## monoclinic Mg4NiO5 (2 0 1) [C2/m], top layer half a layer of Ni, then O
r²SCAN+U results
moment within spheres of topmost atoms (Ni): 1.53 μB

## CdZnTe2 [P-4m2], Te on Zn's site
r²SCAN+rVV10 with HSE06 band edges results
remark: further charges may be stable
emission width at 300 K (hole capture at charge -2): 0.30 eV

## 4H-SiC, substitutional molybdenum impurity at the carbon site, 2b site (1/3, 2/3, 0.44)
DD-RSH-CAM results
remark: further charges may be stable
emission width at 300 K (hole capture at charge 0): 0.37 eV

## AgCd2AlO4 [I-42m], O vacancy
r²SCAN with HSE06 band edges results
remark: further charges may be stable
transition level above valence band (+2/0): 0.79 eV
transition level below conduction band (+2/0): 0.57 eV

## monoclinic CaY2Se2S2 (0 0 1) [P2/m], top layer half a layer of Ca, then Se, from the bulk band edges
HSE06 hybrid DFT results
ionization potential: 3.99 eV

## triclinic Zr6CuO (1 -1 2) [P-1], top layer Zr, then Zr4CuO
r2SCAN meta-GGA results
tensile surface stress averaged over directions: 1.9 N/m

## monoclinic Sr6IrZn [C2/m]
r²SCAN+rVV10 results
layer spacing in the crystal: 6.47 Å
shortest contact between layers: 4.41 Å

## orthorhombic Li3AuS2 (1 2 1) [Ibam], top layer half a layer of Au, then Li, from the bulk band edges
r2SCAN meta-GGA results
ionization potential: 4.61 eV